## hexagonal 2H-MoSe2 (P63/mmc) with Mo sites 4.17% occupied by Ta (6.7×10²⁰ dopants/cm³), layered bulk, neutral dopants in a periodic supercell, undoped r2SCAN+rVV10 lattice parameters, without SOC
r2SCAN on r2SCAN+rVV10 geometries results
remark: the same calculation in HSE06 missed its lab check
c-axis optical effective mass of the pure host with the Fermi level rigidly shifted to give the same hole density: 1.31 m_0
optical mass m*_opt normal to c (undoped host, rigid bands, same hole concentration): 0.895 m_0

## Nb-doped InGaZnO4 (R3m, 11.1% of Ga sites substituted, 1.4×10²¹ cm⁻³), ordered uncharged dopants of point symmetry m, crystal with separate gallium and zinc layers, r2SCAN-optimized lattice of the undoped material, spin-orbit effects ignored
LAK on r2SCAN geometries results
remark: the same calculation in HSE06 missed its lab check; another form is close in energy, and other methods may prefer it
electron optical mass parallel to c for the rigid-band host at equal carrier concentration: 0.518 m_0
optical mass tensor component normal to c for undoped host bands rigidly filled to the same electron density: 0.444 m_0